compound  space group  theory  remark  computed VBM–CBM gap [eV]
magnesium zinc chromium oxide Mg<sub>30</sub>ZnCrO<sub>32</sub>  P4/mmm  DFT-HSE06  -  2.8
Ca<sub>2</sub>ZrTiGe<sub>2</sub>O<sub>10</sub>  P-1  DFT-HSE06  -  4.9
BaZrSe<sub>3</sub> (barium zirconium selenide)  Pnma  r2SCAN+rVV10  -  1.0
Na3NdPm2S6  C2/m  DFT-r2SCAN  4f levels left out  2.5
Ce2I3Cl3  P-6  DFT-HSE06  -  3.7
LiCdGaF6  P-31c  DFT-HSE06  -  6.8
KBa2ReO6  P21/c  DFT-HSE06  -  3.5
sodium copper aluminum fluoride NaCuAlF<sub>6</sub>  P-31c  DFT-HSE06  -  4.4
plutonium silicide Pu<sub>5</sub>Si<sub>3</sub>  I4/mcm  DFT-r2SCAN  -  0.0
zinc protactinium bromide ZnPaBr<sub>6</sub>  C2/m  DFT-HSE06  -  2.7
Cs<sub>2</sub>NaCmCl<sub>6</sub>  Fm-3m  DFT-HSE06  -  6.2
La2PtO4  I4/mmm  DFT-HSE06  -  0.8
Rb2PdPt2S4  Fmmm  DFT-HSE06  -  1.8
promethium dysprosium oxide Pm<sub>3</sub>DyO<sub>6</sub>  R-3  DFT-HSE06  4f levels left out  5.5
RbLiSO<sub>3</sub>·2H<sub>2</sub>O  Cm  DFT-HSE06  -  6.2
Ac<sub>2</sub>SnAt<sub>2</sub>  R-3m  r2SCAN+rVV10  -  0.6